Simulation summary

compound	space group	case	theory	remark	result
MAX-phase Zr2InN	-	In-site Pb (Pb_In), 1 out of 8	r2SCAN	-	near-Fermi-level density of states (DOS, window half-width ≈ 0.4 eV) 0.396 states/eV per atom
Sc3Ge4	Cmcm	neutral Sc vacancy (7-fold site), 42-atom cell	HSE12s	-	near-Fermi-level density of states (DOS, window half-width ≈ 0.4 eV) 0.337 states/eV per atom
Nb6InS8	P3	Se substituting for S (site 4 of 4), 6.25% Se	HSEsol	-	near-Fermi-level density of states (DOS, window half-width ≈ 0.4 eV) 0.174 states/eV per atom
Hf2Nb2TiC5	R3m, No. 160	neutral vacancy on the Nb sublattice (V_Nb) (site 1 of 2), 40-atom host supercell	HSE06	-	near-Fermi-level density of states (DOS, window half-width ≈ 0.4 eV) 0.211 states/eV per atom
Nb3MoS7Se	R3m, No. 160	neutral Se self-interstitial (Se_i), 36-atom host supercell	HLE17	-	near-Fermi-level density of states (DOS, window half-width ≈ 0.4 eV) 0.599 states/eV per atom
La2CuGa4Al3	C222, No. 21	Ga-site Si (Si_Ga) (site 2 of 3), 1 out of 12	r2SCAN+SOC	-	near-Fermi-level density of states (DOS, window half-width ≈ 0.4 eV) 0.290 states/eV per atom
Co5Ga3Sn2	P2_1/m, No. 11	-	LDA	-	near-Fermi-level density of states (DOS, window half-width ≈ 0.4 eV) 1.108 states/eV per atom
Cu3SbSe4	P-43m, No. 215	neutral vacancy on the Sb sublattice (V_Sb), 32-atom host supercell	LDA	-	near-Fermi-level density of states (DOS, window half-width ≈ 0.4 eV) 0.604 states/eV per atom
Mg3Y3PtPd2	P31m, No. 157	Mg-site Zn (Zn_Mg), 1 out of 9	r2SCAN	-	near-Fermi-level density of states (DOS, window half-width ≈ 0.4 eV) 0.678 states/eV per atom
Ti3NiS6	R-3, No. 148	Ti-site Pt (Pt_Ti) (site 2 of 2), doped with 16.7% platinum	PBEsol	-	near-Fermi-level density of states (DOS, window half-width ≈ 0.4 eV) 0.502 states/eV per atom
Sb3Se4	R-3m	neutral Sb vacancy (site 1 of 2), 49-atom cell	rVV10	-	near-Fermi-level density of states (DOS, window half-width ≈ 0.4 eV) 0.336 states/eV per atom
Zr6PdTe2	P31m, No. 157	-	HSE06	-	near-Fermi-level density of states (DOS, window half-width ≈ 0.4 eV) 0.498 states/eV per atom
Ti2Co3Al	Cmmm, No. 65	Ti-site Zr (Zr_Ti), 1 out of 8	r2SCAN	-	near-Fermi-level density of states (DOS, window half-width ≈ 0.4 eV) 0.357 states/eV per atom; spin polarization near the Fermi level 78.28 %; total spin magnetic moment of the cell 8.051 μ_B; maximum local spin moment 1.190 μ_B
Fe6Ga2B	P31m, No. 157	neutral Fe-on-Ga antisite (Fe_Ga), 27-atom host supercell	AM05	-	near-Fermi-level density of states (DOS, window half-width ≈ 0.4 eV) 0.776 states/eV per atom; spin polarization near the Fermi level -37.34 %; total spin magnetic moment of the cell 42.89 μ_B; maximum local spin moment 2.533 μ_B
Ca4RhPd3	P4/mmm, No. 123	neutral vacancy on the Pd sublattice (V_Pd) (site 2 of 3), 32-atom host supercell	optB88-vdW	-	near-Fermi-level density of states (DOS, window half-width ≈ 0.4 eV) 0.407 states/eV per atom
WTi3O8	Immm, No. 71	neutral vacancy on the O sublattice (V_O) (site 1 of 3), 36-atom host supercell	PBEsol	-	near-Fermi-level density of states (DOS, window half-width ≈ 0.4 eV) 0.456 states/eV per atom; total spin magnetic moment of the cell 0.000 μ_B; maximum local spin moment 0.000 μ_B
TiPtAl	P6_3/mmc, No. 194	-	PBEsol	-	near-Fermi-level density of states (DOS, window half-width ≈ 0.4 eV) 0.717 states/eV per atom
Co2NiCuAl4	P4/mmm	neutral Co vacancy, 32-atom cell	BEEF-vdW	-	near-Fermi-level density of states (DOS, window half-width ≈ 0.4 eV) 0.475 states/eV per atom; spin polarization near the Fermi level -8.17 %; total spin magnetic moment of the cell 2.718 μ_B; maximum local spin moment 0.610 μ_B
molybdenum diarsenide	C2/m, No. 12	Mo-site Al (Al_Mo), 1 out of 12	r2SCAN+rVV10	-	near-Fermi-level density of states (DOS, window half-width ≈ 0.4 eV) 0.373 states/eV per atom
delafossite PdCoO2	-	Co-site Cd (Cd_Co), 1 out of 7	LDA	doubtful	near-Fermi-level density of states (DOS, window half-width ≈ 0.4 eV) 0.700 states/eV per atom
A15 V3Pt	Pm-3n	Pb substituting for V, 1 in 24	r2SCAN+SOC	-	near-Fermi-level density of states (DOS, window half-width ≈ 0.4 eV) 1.046 states/eV per atom
Sn3TeSe3	P2_1/m, No. 11	neutral vacancy on the Se sublattice (V_Se) (4-fold site), 28-atom host supercell	BEEF-vdW	-	near-Fermi-level density of states (DOS, window half-width ≈ 0.4 eV) 0.348 states/eV per atom
Co3Cu4Al7	P4/mmm	Zn substituting for Al (site 1 of 4), 14.3% Zn	HSE06	doubtful: the cell isn't fully relaxed	near-Fermi-level density of states (DOS, window half-width ≈ 0.4 eV) 0.198 states/eV per atom; spin polarization near the Fermi level -10.32 %; total spin magnetic moment of the cell 3.192 μ_B; maximum local spin moment 1.749 μ_B
CuZnAs	Cmc2_1, No. 36	As-site S (S_As), 1 out of 8	LDA	-	near-Fermi-level density of states (DOS, window half-width ≈ 0.4 eV) 0.173 states/eV per atom